DFT results

| Crystal | Symmetry | System | Method | Remark | Result |
|---|---|---|---|---|---|
| WSTe | R3m | - | PET-MAD-S 1.6+D3(BJ) (machine-learned potential) | - | volume 21 Å³ per atom |
| TiNiTaCo6Al3 | Pmm2 | - | PBEsol | - | density 8.308 g/cm³; mean distance to the nearest neighbour 2.462 Å; lattice constant a 3.099 Å; lattice constant b 3.873 Å; lattice constant c 12.03 Å; mean distance from Ti to its 12 nearest neighbours 2.581 Å |
| ordered W₀.₅Mo₀.₅O₃ | Pm | two-dimensional crystal, 2 layers | PBE | - | theoretical band gap 0.5 eV |
| chernovite-(Y) (YAsO₄) | - | neutral As self-interstitial, 36-atom cell | LDA | - | net spin moment of the cell 1 μB; largest spin moment on one atom 0.478 μB |
| NiAgCu2Al2 | P4mm | (110) surface, 4.3 Å film | PBE | doubtful | density of states within about 0.2 eV of the Fermi level 0.485 states/eV per atom |
| BN | - | Sn substituting for B in a sheet, under +1.6% of biaxial strain in its plane, 1 in 16 | PBEsol+D3(BJ) | - | net spin moment of the cell 1 μB; largest spin moment on one atom 0.197 μB |
| SnGeO4 | I41/a | (001) surface, 5.4 Å film | r²SCAN | - | mean distance to the nearest neighbour 1.830 Å; distance between the film's outermost nuclei 4.514 Å; shortest distance between two atoms 1.787 Å |
| calcium zirconium sulfide (CaZrS₃) | Pnma | (010)-oriented surface, 7.4 Å film | PBEsol | - | electron affinity 4.1 eV |
| TlSe-type TlInS₂ | - | - | r²SCAN | - | lattice constant a 7.902 Å; lattice constant c 6.699 Å; density 6.087 g/cm³; mean distance to the nearest neighbour 2.711 Å; shortest distance between two atoms 2.499 Å |
| gallium aluminum oxide (GaAlO₃) | R3̄ | neutral vacancy on the Al sublattice, 40-atom cell, from the pure elements | PBE | doubtful: it includes the strain energy of another functional's geometry | defect formation energy 11.9 eV |
| ordered InSe₀.₂₅S₀.₇₅ | Pm | - | PBEsol | - | mean electronic relative permittivity 11.35; long-wavelength refractive index (mean over directions) 3.368 |
| ordered In₀.₅Ga₀.₅O | R3m | two-dimensional crystal, 3 layers | PBE+D3(BJ) | - | mean distance to the nearest neighbour 2.044 Å; height between the outermost atoms 17.40 Å; mean spacing of the layers 6.589 Å |
| cadmium mercury telluride (CdHg₂Te₃) | Imm2 | (010)-oriented surface, 6.9 Å film | SevenNet-0 (machine-learned potential) | - | surface energy 0.1 J/m² |
| Sb₂SeTe₂ | R3m | two-dimensional crystal, 1 layer | HSE06@PBE | doubtful | ionization potential 5.0 eV |
| lanthanum yttrium oxide (La₃YO₆) | P3m1 | Cl substituting for O (site 3 of 6), 1 in 18 | SevenNet-0 (machine-learned potential) | - | substitution energy 2.0 eV |
| ordered Ge₀.₂₅Si₀.₇₅O₂ | C2 | neutral F interstitial, 24-atom cell, from the pure elements | PBE+D3 | doubtful: it includes the strain energy of another functional's geometry | defect formation energy 0.1 eV |
| SnGeS₂Se₂ | C2/m | two-dimensional crystal, 1 layer | LDA | - | ionization potential 5.9 eV |
| SbSeI | Pnma | Br substituting for I, 1 in 8 | PBE+D3(BJ) | - | lattice constant a 8.598 Å; lattice constant b 4.096 Å; lattice constant c 10.38 Å; mean distance from the doped site to its 2 nearest neighbours 2.978 Å; change in volume per atom -0.921 % |
| Mg2CdZnO4 | R3m | - | PBE | - | mean electron mass 0.24 electron masses |
| VOCl | Pmmn | two-dimensional crystal, 2 layers | PBE+D3(BJ) | doubtful: differences from other cells or methods may come from unequal k-meshes, smearings or other settings | height between the outermost atoms 13.06 Å; mean spacing of the layers 7.864 Å |
| MgZnBr4 | C2/m | sheet, 1 layer | PBE+D3(BJ) | - | cleavage energy 0.2 J/m² |
| ordered HgSe₀.₄Te₀.₆(100) slab | Imm2 | 9.2 Å film | PET-OMat-S (machine-learned potential) | - | surface energy 0.1 J/m² |
| Sc2InAlN4 | P3m1 | (11-20) surface, 6.9 Å film | HSEsol | - | theoretical band gap 2.6 eV |
| hafnium tantalum silicide (HfTa₂Si₆) | C222 | (001)-oriented surface, 19.9 Å film | WC | - | work function 4.1 eV |